Calculated properties

Crystal & Case & Functional & Remark & Al 2p3/2 relative binding energy (substrate line set to zero) [eV] \\
\hline
Al$_{2}$O$_{3}$ (amorphous, 7.2 surface OH per nm²) & surface Al atom (bonded to 5 O, and to F of the adsorbate; 1.9 Å below the adsorbate-free surface's top heavy atom) beside intact adsorbed TiF4, at a coverage of 0.90/nm² & HSE06 ΔSCF on r2SCAN+rVV10 geometries & its lab check passed, but had no case like this; one small patch, and a learned potential made the glass; the surface is metastable, as it has a lower form; partly dissociated, with a bond stretched by over 18%; a bond of the surface opens & 0.56 \\